formula	space group	theory	result
hafnium indium nitride (Hf2In2N)	P-3m1	r²SCAN+rVV10	formation energy -0.85 eV/atom
AcBa3FeMnO12Ti2	I4_1/amd	r²SCAN	net magnetic moment 0.00 μB/atom
lead ruthenium oxide (Pb2Ru2O7)	Fd-3m	r²SCAN	net magnetic moment 0.00 μB/atom
Rb2PdS	Cmcm	HSE06	calculated least direct gap 1.38 eV; calculated band gap with spin-orbit coupling 1.36 eV; density 4.54 g/cm³; energy above competing phases -3 meV/atom